First-principles data

compound & case & method & remark & log10(k/s⁻¹) from the adsorbed state at 400 °C \\
\hline
α-cristobalite SiO2(101) with 4.9 single silanols per nm² & reaction O-Mn(EtCp)* + NH3 → O-Mn(NH2)* + EtCpH (co-reactant's ligand exchange; following O-H* + Mn(EtCp)2 → O-Mn(EtCp)* + EtCpH; the grafted Mn is bonded to one O and one OH of the surface), 1.63 nm² cell & transition-state theory on r2SCAN+rVV10 & this method missed its lab check on barriers; a lower path may exist & 3.1 \\